Formula & Space group & Case & Theory & Remark & Result \\
\hline
Bi$_{3}$SbSe$_{6}$ & P2$_{1}$/m, No. 11 & neutral $\mathrm{V_{Bi}}$, 2e site (0.05, 0.25, 0.34), under Bi-rich conditions & r²SCAN+rVV10 & - & unrelaxed defect formation energy 3.86 eV \\
Cu$_{2}$FeGeSe$_{4}$ & I-42m, No. 121 & neutral $\mathrm{V_{Fe}}$, Fe-rich chemical potentials & DFT (r2SCAN) & - & unrelaxed defect formation energy 1.14 eV \\
Sr3Ga3SbSi2O14 & P321 & neutral O vacancy, site 6g at 0.09 0.22 0.77, O-rich & DFT (r2SCAN) & - & unrelaxed defect formation energy 4.89 eV; net magnetic moment change Δμ 0.0 Bohr magnetons \\
La$_{2}$Zr$_{2}$O$_{7}$ & Fd-3m, No. 227 & neutral $\mathrm{V_{La}}$, La-rich chemical potentials & DFT (r2SCAN) & - & unrelaxed defect formation energy 15.78 eV; net magnetic moment change Δμ 1 Bohr magnetons \\
La$_{2}$MnRh$_{3}$Ge$_{4}$ & P-4m2, No. 115 & neutral $\mathrm{V_{Rh}}$, 1c site (0.5, 0.5, 0.5), under Rh-rich conditions & DFT (r2SCAN) & - & unrelaxed defect formation energy 2.20 eV; net magnetic moment change Δμ 0.0 Bohr magnetons \\
Sc$_{2}$RuAl$_{3}$ & P6$_{3}$/mmc, No. 194 & neutral $\mathrm{V_{Ru}}$, Ru-rich chemical potentials & DFT (r2SCAN) & - & unrelaxed defect formation energy 3.42 eV \\
BiInS$_{2}$ & C2/m, No. 12 & neutral $\mathrm{V_{S}}$, 4i site at (0.42, 0, 0.83), S-rich conditions & r²SCAN+rVV10 & Another defect let the crystal relax to a form that is 5 meV per atom lower, so the crystal may be unstable, though in a metal so small a gain may come from the sampling of k-points & unrelaxed defect formation energy 3.05 eV \\
CuSi$_{2}$P$_{3}$ & Imm2, No. 44 & neutral $\mathrm{V_{Cu}}$, Cu-rich chemical potentials & DFT (r2SCAN) & - & unrelaxed defect formation energy 1.24 eV; net magnetic moment change Δμ 0.0 Bohr magnetons \\
Ge(SO$_{4}$)$_{2}$ & C2/c, No. 15 & neutral $\mathrm{V_{O}}$, 8f site at (0.15, 0.42, 0.58), O-rich conditions & r²SCAN+rVV10 & - & unrelaxed defect formation energy 2.04 eV; net magnetic moment change Δμ 0.0 Bohr magnetons \\
NbSn$_{2}$ & Fddd, No. 70 & neutral $\mathrm{V_{Nb}}$, Nb-rich chemical potentials & DFT (r2SCAN) & - & unrelaxed defect formation energy 1.70 eV; net magnetic moment change Δμ 0.0 Bohr magnetons \\
Ti8C5 & R-3m & neutral Ti vacancy, site 6c at 0 0 0.24, Ti-rich & DFT (r2SCAN) & - & unrelaxed defect formation energy 4.77 eV; net magnetic moment change Δμ 0.0 Bohr magnetons \\
Ru$_{3}$Al$_{2}$B$_{2}$ & Cmmm, No. 65 & neutral $\mathrm{V_{Ru}}$, 4i site at (0, 0.17, 0), Ru-rich conditions & DFT (r2SCAN) & - & unrelaxed defect formation energy 1.55 eV; net magnetic moment change Δμ 0.0 Bohr magnetons \\
Ba$_{3}$Bi$_{2}$MgO$_{9}$ & P-3m1, No. 164 & neutral $\mathrm{V_{Ba}}$, 1a position, fractional coordinates 0, 0, 0, barium-rich environment & DFT (r2SCAN) & - & unrelaxed defect formation energy 10.98 eV \\
NiBi$_{3}$ & Pnma, No. 62 & neutral $\mathrm{V_{Ni}}$, Ni-rich chemical potentials & r²SCAN+rVV10 & - & unrelaxed defect formation energy 0.50 eV; net magnetic moment change Δμ 0.0 Bohr magnetons \\
SrAl$_{2}$As$_{2}$ & P6$_{3}$/mmc, No. 194 & neutral $\mathrm{V_{Sr}}$, Sr-rich chemical potentials & DFT (r2SCAN) & - & unrelaxed defect formation energy 2.80 eV; net magnetic moment change Δμ 0.0 Bohr magnetons \\
AlB2-type TaB$_{2}$ & P6/mmm, No. 191 & neutral $\mathrm{V_{B}}$, B-rich chemical potentials & DFT (r2SCAN) & - & unrelaxed defect formation energy -0.52 eV; net magnetic moment change Δμ 0.0 Bohr magnetons \\
Zr$_{2}$Ni$_{12}$P$_{7}$ & P-6, No. 174 & neutral $\mathrm{V_{Ni}}$, Wyckoff 3k, frac. coords. 0.54 0.11 0.5, μ_Ni at the Ni-rich limit & DFT (r2SCAN) & - & unrelaxed defect formation energy 0.58 eV; net magnetic moment change Δμ 0.0 Bohr magnetons \\
rhombohedral Al1 B6 Bi1 O18 Sr6 & R$\bar{3}$ & neutral aluminum vacancy (VAl), Al-rich & DFT (r2SCAN) & - & unrelaxed defect formation energy 14.47 eV; net magnetic moment change Δμ 1 Bohr magnetons \\
BiWO$_{2}$ & R-3m, No. 166 & neutral $\mathrm{V_{O}}$, O-rich chemical potentials & r²SCAN+U & - & unrelaxed defect formation energy 4.79 eV; net magnetic moment change Δμ 0.3 Bohr magnetons \\
BaTi$_{2}$O$_{5}$ & Pnma, No. 62 & neutral $\mathrm{V_{O}}$, 4c site (0.1, 0.25, 0.92), under O-rich conditions & DFT (r2SCAN) & - & unrelaxed defect formation energy 6.35 eV; net magnetic moment change Δμ 1.9 Bohr magnetons \\
InNbTeO$_{5}$(TeO$_{3}$) & Pca2$_{1}$, No. 29 & neutral $\mathrm{V_{O}}$, 4a position, fractional coordinates 0.19, 0.16, 0.99, oxygen-rich environment & DFT (r2SCAN) & - & unrelaxed defect formation energy 4.32 eV; net magnetic moment change Δμ 0.0 Bohr magnetons \\
BaFe$_{2}$As$_{2}$ & I4/mmm, No. 139 & neutral $\mathrm{V_{Ba}}$, Ba-rich chemical potentials & DFT (r2SCAN) & - & unrelaxed defect formation energy 3.57 eV; net magnetic moment change Δμ 0.0 Bohr magnetons \\
Zr$_{2}$Cu$_{2}$In & P4$_{2}$/mnm, No. 136 & neutral $\mathrm{V_{Zr}}$, 4g (0.31, 0.69, 0), zirconium-rich growth & DFT (r2SCAN) & - & unrelaxed defect formation energy 2.90 eV; net magnetic moment change Δμ -2.4 Bohr magnetons \\
ZrMoGe & Pnma, No. 62 & neutral $\mathrm{V_{Ge}}$, Ge-rich chemical potentials & DFT (r2SCAN) & - & unrelaxed defect formation energy 4.02 eV; net magnetic moment change Δμ 0.0 Bohr magnetons \\